Simulation summary

## intermetallic RuPt [#129], (110) surface plane, d_slab = 3.8 Å
WC results
DOS within ~0.2 eV of EF: 1.507 states/eV per atom

## plutonium (Pu) [#70], (010) surface plane, d_slab = 9.7 Å
PBEsol+SOC results
DOS within ~0.2 eV of EF: 2.602 states/eV per atom

## intermetallic La2NiGa6 [#225], (110) surface plane, d_slab = 9.4 Å
HSE06 results
DOS within ~0.2 eV of EF: 0.316 states/eV per atom

## scandium zirconium tin carbide (ScZrSnC) [#187], (11-20) surface plane, d_slab = 8.3 Å
HSE06 results
DOS within ~0.2 eV of EF: 0.427 states/eV per atom

## HfVGe [P4/nmm], (100) surface, 3.7 Å film
r2SCAN results
DOS within ~0.2 eV of EF: 1.057 states/eV per atom

## intermetallic Ag2Cu7 [#71], (001) surface plane, d_slab = 12.5 Å
GAM results
remark: doubtful
DOS within ~0.2 eV of EF: 0.328 states/eV per atom

## TiMo2, (110) film, about 11 Å thick, with Ta for the outermost Ti
SOGGA results
remark: doubtful
DOS within ~0.2 eV of EF: 0.745 states/eV per atom

## intermetallic Pd2In [#12], (110) surface plane, d_slab = 11.1 Å
BEEF-vdW results
DOS within ~0.2 eV of EF: 0.384 states/eV per atom

## Y3Au2Zn, (110) film, about 13 Å thick
optPBE-vdW results
DOS within ~0.2 eV of EF: 0.783 states/eV per atom

## intermetallic Y3Pd2 [#127], (100) surface plane, d_slab = 3.8 Å
HSE06 results
DOS within ~0.2 eV of EF: 0.871 states/eV per atom

## intermetallic Zr3NbPd2, (110)-oriented film, thickness ≈ 10 Å, indexed as {110} in the underlying cubic cell, Pt substituted for the outermost Pd
HISS results
DOS within ~0.2 eV of EF: 0.748 states/eV per atom

## double perovskite OsCoSr2O6 [#87], (100) surface plane, d_slab = 11.0 Å
r2SCAN results
remark: doubtful
DOS within ~0.2 eV of EF: 0.253 states/eV per atom
spin polarisation in the vicinity of the Fermi level: 4.67 %
largest on-site spin moment: 2.748 μ_B

## titanium chromium carbide (Ti2Cr2C3) [#12], (001) surface plane, d_slab = 14.4 Å
r2SCAN results
remark: doubtful: the cells may be in different spin or electronic states, so their differences needn't come from the stated change
DOS within ~0.2 eV of EF: 0.399 states/eV per atom

## Co3Al [P-6m2], (11-20) surface, 6.4 Å film
WC results
DOS within ~0.2 eV of EF: 0.996 states/eV per atom
spin polarisation in the vicinity of the Fermi level: -48.16 %
largest on-site spin moment: 1.858 μ_B

## Mg3AgCu2 [P4/mmm], (110) surface, 4.4 Å film
r²SCAN+SOC results
remark: doubtful
DOS within ~0.2 eV of EF: 0.462 states/eV per atom

## Mo3ZrC2N2 [#12]
PBEsol results
DOS within ~0.2 eV of EF: 0.315 states/eV per atom
arithmetic mean of the Voigt and Reuss shear moduli: 193.1 GPa
VRH Young's modulus: 482.3 GPa
ν (Hill average): 0.249
isotropic aggregate VP: 8.277 km s⁻¹
polycrystalline shear wave velocity: 4.787 km s⁻¹

## Pt2Au [I4/mmm], (110) surface, 4.0 Å film
BEEF-vdW results
DOS within ~0.2 eV of EF: 1.769 states/eV per atom

## rhombohedral trinickel diselenide, (10-10) surface plane, d_slab = 5.1 Å
PBEsol results
DOS within ~0.2 eV of EF: 0.921 states/eV per atom

## hafnium iron boride (HfFeB4) [#65], (010) surface plane, d_slab = 9.0 Å
r2SCAN results
DOS within ~0.2 eV of EF: 0.293 states/eV per atom

## nickel gallium phosphide (Ni2GaP) [#14], (010) surface plane, d_slab = 8.4 Å
LDA results
DOS within ~0.2 eV of EF: 0.583 states/eV per atom

## Zr3W3N4 [C2], (100) surface, 3.9 Å film
PBEsol results
DOS within ~0.2 eV of EF: 0.569 states/eV per atom

## intermetallic ZrAu2 [#139], (100) surface plane, d_slab = 8.9 Å
r²SCAN+SOC results
DOS within ~0.2 eV of EF: 0.635 states/eV per atom

## Hf5RuRh4 [P4/mmm], (110) surface, 4.6 Å film
HSE06 results
remark: doubtful
DOS within ~0.2 eV of EF: 0.462 states/eV per atom

## Hf6CN2 [#162], (11-20) surface plane, d_slab = 8.3 Å
r2SCAN results
remark: doubtful
DOS within ~0.2 eV of EF: 0.909 states/eV per atom

## intermetallic Hf3TaNi2 [#42], (110) surface plane, d_slab = 4.4 Å
r2SCAN results
DOS within ~0.2 eV of EF: 1.271 states/eV per atom

## intermetallic CaLaZn [#107]
SG4 results
DOS within ~0.2 eV of EF: 0.902 states/eV per atom
Fermi velocity averaged over the Fermi surface: 2.658 10⁵ m/s

## SnNiRhLaAs [#129], (100) surface plane, d_slab = 8.6 Å
vdW-DF-cx results
DOS within ~0.2 eV of EF: 0.774 states/eV per atom

## Y4Ir2Pd [R-3m], (10-11) surface, 8.2 Å film
r²SCAN+D3(BJ)-ATM results
DOS within ~0.2 eV of EF: 0.789 states/eV per atom

## nickel gold tin antimonide (NiAuSnSb), (11-20)-oriented film, ~10 Å thick, indexed on the ordered crystal's axes
LDA results
DOS within ~0.2 eV of EF: 0.532 states/eV per atom

## rubidium palladium fluoride (RbPdF6) [#166], (11-20) surface plane, d_slab = 7.7 Å
PBEsol results
DOS within ~0.2 eV of EF: 1.600 states/eV per atom

## intermetallic Mg3La [#194], (0001) surface plane, d_slab = 7.9 Å
vdW-DF-C09 results
remark: doubtful
DOS within ~0.2 eV of EF: 0.904 states/eV per atom

## barium cuprate (BaCuO2) [#152], (10-10) surface plane, d_slab = 16.3 Å
OFR2 results
DOS within ~0.2 eV of EF: 0.501 states/eV per atom